DFT results

| Crystal | Space group | Case | Method | Average nearest-neighbor outward relaxation at the defect site [Å] | Maximum change in position of a host atom [Å] |
|---|---|---|---|---|---|
| WMoCuAl5 | P4/mmm | neutral point defect Al(W), 32-atom cell | r2SCAN | 0.008 | 0.082 |
| NbWSiC3 | P3m1 | neutral point defect Nb(Si), 24-atom cell | r2SCAN | 0.133 | 0.154 |
| In3Al2P5 | Cm | neutral point defect v(Al) (site 1 of 2), 30-atom cell | r2SCAN | -0.662 | 2.249 |
| Mg4AuCu | I422 | neutral point defect Au(Mg), 48-atom cell | r2SCAN | -0.037 | 0.206 |
| Mg4Au3Ga | P4/mmm | neutral point defect v(Mg) (8-fold site), 32-atom cell | r2SCAN | -0.154 | 0.268 |
| BaAu2SnSb | I-4m2 | neutral point defect v(Sb), 25-atom cell | r2SCAN | 0.114 | 0.189 |
| MgGaAlO4 | Cm | neutral Al vacancy (6-fold site), 28-atom cell | r2SCAN | 0.222 | 0.269 |
| La2Pt2SbP | P3m1 | neutral Sb-on-P antisite, 24-atom cell | r2SCAN | 0.141 | 0.807 |
| La4Pt3Au | Pmm2 | neutral Pt-on-La antisite (next to 7 Pt), 32-atom cell | r2SCAN | 0.099 | 0.493 |
| Sn4Ge9Si3 | P1 | neutral point defect v(Ge) (site 3 of 9), 32-atom cell | r2SCAN | -0.232 | 0.542 |
| PdAgCu4Sn2 | Pm | neutral point defect Pd(Ag), 32-atom cell | r2SCAN | -0.032 | 0.088 |
| W2Mo2P5As3 | Cm | neutral point defect v(P) (next to 2 Mo, 1 P and 2 W), 36-atom cell | r2SCAN | 0.063 | 0.189 |